formula  space group  system  theory  result
AgNi2Pd2Sn  Imm2  -  PBEsol+DMFT  largest persistent d-electron local moment in the paramagnet 0.566 Bohr magnetons; largest instantaneous d-electron local moment 1.022 Bohr magnetons; quasiparticle mass enhancement factor m*/m$_{b}$ 2.927
Co$_{2}$GeMn  Fm-3m  Ga replacing Ge, sublattice concentration 1/8  PBEsol+DMFT  largest persistent d-electron local moment in the paramagnet 3.398 Bohr magnetons; largest instantaneous d-electron local moment 3.580 Bohr magnetons
As$_{2}$Co$_{4}$Hf  P4$_{2}$/mnm  -  PBEsol+DMFT  largest persistent d-electron local moment in the paramagnet 0.392 Bohr magnetons; largest instantaneous d-electron local moment 1.464 Bohr magnetons
CoO$_{4}$Pt  I4$_{1}$md  -  PBEsol+DMFT  largest persistent d-electron local moment in the paramagnet 0.149 Bohr magnetons; largest instantaneous d-electron local moment 1.226 Bohr magnetons
C$_{2}$Mo$_{3}$N$_{2}$Ti  P3m1  -  PBEsol+DMFT  largest persistent d-electron local moment in the paramagnet 0.185 Bohr magnetons; largest instantaneous d-electron local moment 1.729 Bohr magnetons
Be12Fe  I4/mmm  -  PBEsol+DMFT  largest persistent d-electron local moment in the paramagnet 0.247 Bohr magnetons; largest instantaneous d-electron local moment 1.633 Bohr magnetons
AuNi$_{2}$Zn (100) surface  Pmmn  6.4 Å thick  PBEsol+DMFT  largest persistent d-electron local moment in the paramagnet 0.384 Bohr magnetons; largest instantaneous d-electron local moment 0.989 Bohr magnetons; quasiparticle mass enhancement factor m*/m$_{b}$ 2.253
vanadyl molybdate  Cm  -  PBEsol+DMFT  largest persistent d-electron local moment in the paramagnet 0.323 Bohr magnetons; largest instantaneous d-electron local moment 1.559 Bohr magnetons; quasiparticle mass enhancement factor m*/m$_{b}$ 1.604